DFT results

formula, symmetry, functional, remark, enthalpy of formation [eV atom⁻¹]
AuAg6In2, "C2/m, #12", GAM, -, -0.1
LaVO4, I41/a, WC, doubtful: it includes the strain energy of another functional's geometry, -3.1
Zn2Cd4S5Se, "P1, #1", DFT (PBEsol), -, -0.7
LaCu2Zn4, I4/mmm, MS-B86bl, doubtful: it includes the strain energy of another functional's geometry, -0.2